DFT results

harmonic transition-state theory on rev-vdW-DF2 run on reaction Ru(chd)(CO)3* + O* → Ru(cyclo[CH2CHCHCHCHCH])(CO)3* + OH* on Ru(0001), chd: 1,3-cyclohexadiene (remark: this method missed its lab check on barriers) finished: log10 of the forward rate constant in s⁻¹ (200 °C, per site at unit coverages) = -4.2, log10 of the forward rate constant in s⁻¹ (300 °C, per site at unit coverages) = -1.2, log10 of the forward rate constant in s⁻¹ (400 °C, per site at unit coverages) = 0.9, log10 of the backward rate constant in s⁻¹ (300 °C, per site at unit coverages) = -0.2